MgGa2Al3 (space group C2/m); r2SCAN; ⟨V_Bader⟩(Mg) 6.5 Å3; ⟨V_Bader⟩(Ga) 24.7 Å3; ⟨V_Bader⟩(Al) 16.1 Å3
La6InTe5 (space group C2/m); r²SCAN+rVV10; ⟨V_Bader⟩(La) 25.1 Å3; ⟨V_Bader⟩(In) 43.7 Å3; ⟨V_Bader⟩(Te) 43.1 Å3
TaV2B4 (space group Immm); r2SCAN; ⟨V_Bader⟩(Ta) 10.8 Å3; ⟨V_Bader⟩(V) 9.1 Å3; ⟨V_Bader⟩(B) 8.6 Å3
SnSb (space group Cmcm); r²SCAN+rVV10; ⟨V_Bader⟩(Sn) 27.8 Å3; ⟨V_Bader⟩(Sb) 31.7 Å3
TiW (space group P21/m); r2SCAN; ⟨V_Bader⟩(Ti) 11.1 Å3; ⟨V_Bader⟩(W) 21.1 Å3
La3Pd2Au (space group R-3c); r2SCAN; ⟨V_Bader⟩(La) 24.8 Å3; ⟨V_Bader⟩(Pd) 31.1 Å3; ⟨V_Bader⟩(Au) 33.2 Å3
La3Pt (space group Pnma); r2SCAN; ⟨V_Bader⟩(La) 31.6 Å3; ⟨V_Bader⟩(Pt) 34.1 Å3
Mg2NiAu8 (space group Immm); r2SCAN; ⟨V_Bader⟩(Mg) 5.5 Å3; ⟨V_Bader⟩(Ni) 10.9 Å3; ⟨V_Bader⟩(Au) 21.0 Å3